Computed values

- amorphous oxide of In and Ga in the atomic ratio 2:1, In atom (bonded to 7 O; 3.68 Å from the defect) at an O vacancy holding two H (charge 0; as two H on metals; the missing O was bonded to 1 In and 2 Ga; nearest metals Ga at 1.9 Å, Ga at 2.0 Å, In at 2.5 Å, In at 3.1 Å and In at 3.3 Å): r2SCAN meta-GGA (remark: such values missed their lab check, which had only other elements; a learned potential made the glass) quadrupole coupling C_Q of ¹¹⁵In 165 MHz, field-gradient asymmetry η 0.76
- monoclinic HfO$_2$ (P2$_1$/c), $\mathrm{Sr_{Hf}}$-$\mathrm{W_{Hf}}$ complex, charge -2, spin 1, about C1 symmetry, nucleus: Hf with 7 O at 2.06 to 2.26 Å, 3.4 Å from the atom with the most spin: HSE06 hybrid DFT (remark: hardly checked against measurements for such a metal; the isotropic part lacks core polarization) principal ¹⁷⁷Hf hyperfine value (smallest in size) 5.91 MHz, principal ¹⁷⁷Hf hyperfine value (middle in size) 6.36 MHz, principal ¹⁷⁷Hf hyperfine value (largest in size) 6.68 MHz
- monoclinic ZrO$_2$, $\mathrm{La_{Zr}}$-$\mathrm{Ta_{Zr}}$ complex, charge +1, spin 1/2, about C1 symmetry, nucleus: Zr with 7 O at 2.03 to 2.27 Å, 2.27 Å from the atom with the most spin: HSE06 hybrid DFT (remark: hardly checked against measurements for such a metal; a lower, rearranged state exists; the isotropic part is numerically unsure by about 3 MHz; the isotropic part lacks core polarization) principal ⁹¹Zr hyperfine value (smallest in size) 4.83 MHz, principal ⁹¹Zr hyperfine value (middle in size) 4.99 MHz, principal ⁹¹Zr hyperfine value (largest in size) 5.86 MHz
- β-Ga$_2$O$_3$, $\mathrm{Fe_{Ga}}$-$\mathrm{H_{i}}$ complex, on Ga bonded to 6 O at 2.00 Å on average, magnetization 5 μB per cell at charge +1 and 4 μB per cell at charge 0, not the lowest-energy form at charge +1: DD-r2SCAN (remark: such barriers missed their lab check, and real ones can be far lower) classical capture barrier from the configuration-coordinate curves (electron capture at charge +1) 0.11 eV, Marcus capture barrier (electron capture at charge +1) 0.09 eV
- amorphous oxide of In and Zn in the atomic ratio 1:2, In atom (bonded to 6 O; 3.39 Å from the defect) at an O vacancy (charge 0; the missing O was bonded to 2 In and 2 Zn; nearest metals In at 1.8 Å, Zn at 1.8 Å, Zn at 2.5 Å, In at 2.7 Å and Zn at 3.1 Å): r2SCAN meta-GGA (remark: not checked against measurements; a learned potential made the glass; with the core hole its sign may differ) initial-state In 1s binding-energy shift (relative to its element's mean in the defect-free film) -0.42 eV, initial-state In 1s binding-energy shift (relative to the same atom without the defect) -0.15 eV
- SiO2 (P41212), α-cristobalite structure, in tension along [110], other stresses relaxed: r2SCAN meta-GGA (remark: the structure may change to another form before the highest stress; past the first instability in r2SCAN) distance between the Si-O neighbours that the load stretches most (at 52.5% tensile strain) 1.766 Å, distance between the Si-O neighbours that the load stretches most (at 53.8% tensile strain) 1.805 Å
- 4H-SiC, $\mathrm{As_{Si}}$-$\mathrm{Cl_{C}}$ complex, 4H polytype, charge -1, spin 1/2, on the hexagonal site of C and the hexagonal site of Si, about C1 symmetry, nucleus: C with 4 Si at 1.87 to 1.89 Å, 4.41 Å from the atom with the most spin: PBEsol on HSE06 geometries isotropic ¹³C hyperfine coupling a 29.7 MHz, axial ¹³C hyperfine coupling b (A∥ = a + 2b) 1.00 MHz, net spin on the atom (in its Voronoi cell) 0.014 electrons
- tetragonal HfSiO$_4$ (I4$_1$/amd), $\mathrm{Si_{Hf}}$-$\mathrm{Si_{Hf}}$ complex, charge +3, spin 3/2, about C1 symmetry, nucleus: O with 1 Si at 1.70 Å and 1 Hf at 2.36 Å, with the most spin: HSE06 hybrid DFT net p spin on the atom (in its PAW sphere) 0.704 electrons